Crystal	Symmetry	Functional	Remark	Alloy formation enthalpy from the R-3c parent compounds Zr3O and Ti3O [meV/atom]
ZrTi2O	Imma, #74	DFT-LDA	doubtful: it includes the strain energy of another functional's geometry	-33.06